With PBEsol, we obtain for a two-dimensional (2D) nanosheet of 1T-HfS<sub>2</sub> [P-3m1, No. 164] (1 layer) an IP of 6.4 eV.
Calculations on Sn<sub>5</sub>Ge<sub>11</sub> (tin germanide) [Pm, No. 6] with GFN1-xTB (tight binding) yield a volume per atom of 27 Å3/atom.
With optB88-vdW, we obtain for a two-dimensional (2D) nanosheet of 3R-WS<sub>2</sub> [R3m, No. 160] (1 layer) (remark: doubtful: it includes the strain energy of another functional's geometry) a formation energy of -0.9 eV/atom.
With PET-OMat-S (machine-learned potential), we obtain for a neutral Se vacancy (site 1 of 4) in TaMo3S4Se4 [P3m1] (36-atom cell, from the pure elements) (remark: doubtful: it includes the strain energy of another functional's geometry) a defect formation energy of 2.7 eV.
Calculations on a two-dimensional (2D) nanosheet of NbO<sub>2</sub> (niobium oxide) [P6<sub>3</sub>/mmc, No. 194] (1 layer) with LDA (VWN) yield a near-Fermi-level density of states (DOS, window half-width ≈ 0.2 eV) of 0.776 states/eV per atom.
Calculations on a neutral Cu monovacancy (V<sub>Cu</sub>) in delafossite CuRhO<sub>2</sub> [R-3m, No. 166] (under +3% of biaxial strain in the (0001) plane, 28-atom cell) with PBE (remark: doubtful) yield a total spin moment m<sub>s</sub> of the cell of 0.932 μ_B.
Calculations on InCu<sub>3</sub>O<sub>2</sub> (indium copper oxide) [R-3m, No. 166] with PBE+U yield a calculated VBM–CBM gap of 0.0 eV.
Calculations on Pb<sub>4</sub>Te<sub>3</sub>S [Pm-3m, No. 221] with PBEsol yield a polycrystalline shear modulus in the Voigt-Reuss-Hill approximation of 27.64 GPa, a Young's modulus (Voigt–Reuss–Hill average) of 69.51 GPa, a Poisson's ratio (Hill) of 0.257, an isotropic aggregate V<sub>P</sub> of 3.249 km s⁻¹, an isotropic aggregate V<sub>S</sub> of 1.857 km s⁻¹ and a θ<sub>D</sub>^el of 193.1 K.
With r2SCAN, we obtain for intermetallic Li<sub>2</sub>RhGa [F-43m, No. 216] a calculated VBM–CBM gap of 0.0 eV.
With r2SCAN, we obtain for Ta substituting for Ti (site 2 of 3) in Ti3NbC2 [Imm2] (8.33% Ta) a lattice parameter along the a axis of 6.103 Å, a b of 6.134 Å, a c of 8.659 Å, an avg. dopant–NN distance (3 neighbors) of 2.145 Å and a change in cell volume per atom of 0.033 %.
Calculations on S-site Se (Se<sub>S</sub>) (next to 3 Ti) in TiMoS<sub>4</sub> (titanium molybdenum sulfide) [P-6m2, No. 187] (1 in 16) with PBE+D3(BJ) yield a lattice parameter along the a axis of 3.224 Å, a c of 11.94 Å, an avg. dopant–NN distance (3 neighbors) of 2.540 Å and a change in cell volume per atom of 1.025 %.
Calculations on the (001) face of Mg<sub>2</sub>ZnO<sub>3</sub> (magnesium zinc oxide) [Immm, No. 71] (9.1 Å film) with PBEsol yield an EA of 3.1 eV.